{"formula": "PoO(TeO3)", "sg": "No. 29", "xc": "r²SCAN+rVV10", "energy of formation [eV/atom]": -1.12}
{"formula": "dhcp lanthanum metal", "xc": "r²SCAN+rVV10", "elongation of the equilibrium shape": 1.01, "flatness of the equilibrium shape": 1, "share of the equilibrium shape on its main form of face [%]": 41, "mean surface energy of the equilibrium shape [J/m²]": 0.91, "formation energy of a 5 nm particle [eV per atom]": 0.256, "sphericity of the equilibrium shape": 0.96}
{"formula": "AgCdBeAlS4", "sg": "No. 7", "case": "Pd-on-Ag substitution", "xc": "the study of a defect (r²SCAN+rVV10, along one configuration coordinate)", "defect's Huang-Rhys factor": 11.0, "room-temperature width of the acceptor's emission band [eV]": 0.36}
{"formula": "KMg6AlGe3O13(OH)F", "sg": "P1", "xc": "r²SCAN", "shear modulus [GPa]": 33, "Young's modulus [GPa]": 83}
{"formula": "PbLa2ZrO7", "sg": "No. 74", "xc": "r²SCAN", "density [g/cm³]": 7.03, "energy above competing phases [meV/atom]": 7, "cohesive energy [eV/atom]": 6.34}
{"formula": "ordered Ga0.5Al1.5Te3", "sg": "No. 2", "xc": "evGW0", "computed band gap [eV]": 2.75}
{"formula": "Sc3Zr4Pd4", "sg": "I4/mmm", "xc": "r²SCAN", "remark": "the magnetic order is undecided", "net moment [μB/atom]": 0.14}
{"formula": "TlBa3F9", "sg": "R-3m", "xc": "r²SCAN", "density [g/cm³]": 5.70, "cohesive energy [eV/atom]": 4.76}
{"formula": "Mg3Os2O8", "sg": "C2/m", "case": "(31-1) surface, slab: large", "xc": "the study of adsorption in HSE06 (starting from r²SCAN's structures)", "adsorption energy of OH by HSE06 [eV]": 0.42}
{"formula": "KSiB3", "sg": "No. 166", "xc": "DD-r²SCANH", "computed band gap [eV]": 3.36}
{"formula": "Ni4O(OH)4F2", "sg": "No. 127", "xc": "r²SCAN+U", "net moment [μB/atom]": 0.00}
{"formula": "SnSe2 (stannic selenide)", "sg": "No. 12", "case": "(100) surface", "xc": "r²SCAN+rVV10", "surface energy [J/m2]": 0.24}
{"formula": "ordered In0.25Al0.75N", "sg": "No. 215", "xc": "r²SCAN", "net moment [μB/atom]": 0.00}
{"formula": "chalcopyrite MgSiAs2", "sg": "I-42d", "xc": "HSE", "energy of formation [eV/atom]": -0.39}
{"formula": "Ni5Pd3", "sg": "R-3m", "xc": "r²SCAN", "largest atomic moment [μB]": 0.92, "magnetisation [T]": 0.57, "size of the spin polarisation at Fermi level [%]": 70, "lead of parallel spins over the best other order [meV per magnetic atom]": 12}
{"formula": "Ca2Ir2Sn", "sg": "No. 15", "xc": "GGA-PBEsol", "volume [Å³/atom]": 21.9}
{"formula": "LiRh5In6", "sg": "Pmmn", "case": "(001) surface", "xc": "r²SCAN", "remark": "on (001), next to Rh", "energy of H2's fragments side by side in r2SCAN [eV]": -0.84}
{"formula": "ZnAl2GeP4", "sg": "No. 82", "xc": "r²SCAN", "volume [Å³/atom]": 20.2}
{"formula": "Pd3S2", "sg": "No. 155", "xc": "r²SCAN", "net moment [μB/atom]": 0.00}
{"formula": "AgCu11Cd6Ge5PoTe24", "sg": "No. 1", "xc": "HSEsol", "energy of formation [eV/atom]": -0.24}
{"formula": "Magnéli phase Ti8O15", "xc": "r²SCAN", "energy of formation [eV/atom]": -3.29, "observed": "formation enthalpy -3.2017 eV/atom (298 K)"}
{"formula": "SrSc34O5N30", "sg": "No. 87", "xc": "r²SCAN", "surface energy of the lowest termination of the easiest face [J/m²]": 1.05, "work function of the lowest termination of the easiest face [eV]": 1.20}
{"formula": "RhZr2Te6(001)", "sg": "No. 12", "xc": "r²SCAN", "work function [eV]": 5.06}
{"formula": "Cu2Ni4(TeO6)(TeO3)2", "sg": "No. 2", "xc": "r²SCAN+U", "computed band gap [eV]": 1.24}
{"formula": "ordered Ge0.5Si0.5Se2", "sg": "No. 111", "xc": "HSE", "computed band gap [eV]": 0.71}
{"formula": "LuAl23B48", "sg": "No. 166", "xc": "GGA-PBEsol", "volume [Å³/atom]": 8.6}
{"formula": "SrCaNCl", "sg": "R3m", "xc": "HSE", "strongest infrared line in HSE06 [cm⁻¹]": 284, "strength of the strongest infrared line in HSE06 [km/mol per formula unit]": 1845, "strength per volume of all the infrared lines in HSE06 [km/mol per Å³]": 30.72, "share of the strongest infrared line in the strength of all, in HSE06 [%]": 72, "highest vibration at Γ, without the longitudinal shift, in HSE06 [cm⁻¹]": 418}
{"formula": "ScHf3N", "sg": "No. 31", "xc": "r²SCAN", "net moment [μB/atom]": 0.00}
{"formula": "La4MgNi", "sg": "No. 216", "xc": "GGA-PBEsol", "volume [Å³/atom]": 28.7}
{"formula": "Ru16B16H", "sg": "P-6m2", "case": "no spin", "xc": "r²SCAN", "computed band gap [eV]": 0.00}
{"formula": "VFe3Co4", "sg": "No. 229", "xc": "r²SCAN", "net moment [μB/atom]": 2.03}
{"formula": "Ca8MgCd3As4Te6", "sg": "No. 6", "case": "neutral Te monovacancy, at the Te-rich extreme", "xc": "r²SCAN+rVV10", "defect formation energy [eV]": 4.53}